InBiSr2S5 (space group #36); r2SCAN+rVV10; electron effective mass mn* (density of states) 0.35 m0; conduction band effective density of states Nc at 300 K 5.2e+18 cm⁻³; ΔE to next CB 0.33 eV; hole effective mass mh* 0.79 m0; valence-band density-of-states effective mass 1.3 m0; effective density of states at the valence band edge at 300 K 3.6e+19 cm⁻³
PaTbSr2O6 (space group #14); DFT-r2SCAN; electron effective mass mn* (density of states) 16 m0; conduction band effective density of states Nc at 300 K 1.5e+21 cm⁻³; ΔE to next CB 0.00 eV; hole effective mass mh* 1.9 m0; valence-band density-of-states effective mass 3.6 m0; effective density of states at the valence band edge at 300 K 1.7e+20 cm⁻³
cubic Ca3PCl3; r2SCAN+rVV10; electron effective mass mn* (density of states) 1.3 m0; conduction band effective density of states Nc at 300 K 3.8e+19 cm⁻³; ΔE to next CB 0.00 eV; hole effective mass mh* 0.61 m0; valence-band density-of-states effective mass 1.2 m0; effective density of states at the valence band edge at 300 K 3.4e+19 cm⁻³
Cs4SrCd3F12 (space group Im-3m); DFT-r2SCAN; electron effective mass mn* (density of states) 0.50 m0; conduction band effective density of states Nc at 300 K 8.9e+18 cm⁻³; ΔE to next CB 2.09 eV; hole effective mass mh* 1.3 m0; valence-band density-of-states effective mass 1.2 m0; effective density of states at the valence band edge at 300 K 3.3e+19 cm⁻³
C12H12N2O3 (space group P-1); r2SCAN+rVV10; electron effective mass mn* (density of states) 12 m0; conduction band effective density of states Nc at 300 K 1.1e+21 cm⁻³; ΔE to next CB 0.08 eV; hole effective mass mh* 10 m0; valence-band density-of-states effective mass 8.5 m0; effective density of states at the valence band edge at 300 K 6.3e+20 cm⁻³
CrFeCoO4 (space group #74); r2SCAN+U; electron effective mass mn* (density of states) 6.6 m0; conduction band effective density of states Nc at 300 K 4.2e+20 cm⁻³; separation between the lowest conduction band and the next one of the same spin 0.03 eV; spin splitting between the conduction band edges 0.57 eV; hole effective mass mh* 2.6 m0; valence-band density-of-states effective mass 4.8 m0
FrSeF6 (space group #166); DFT-r2SCAN; electron effective mass mn* (density of states) 4.5 m0; conduction band effective density of states Nc at 300 K 2.4e+20 cm⁻³; separation between the lowest conduction band and the next one of the same spin 4.69 eV; hole effective mass mh* 24 m0; valence-band density-of-states effective mass 21 m0; effective density of states at the valence band edge at 300 K 2.3e+21 cm⁻³
Ag2Se2O7 (space group #2); DFT-r2SCAN; electron effective mass mn* (density of states) 0.43 m0; conduction band effective density of states Nc at 300 K 7e+18 cm⁻³; ΔE to next CB 1.81 eV; hole effective mass mh* 6.7 m0; valence-band density-of-states effective mass 8.2 m0; effective density of states at the valence band edge at 300 K 5.9e+20 cm⁻³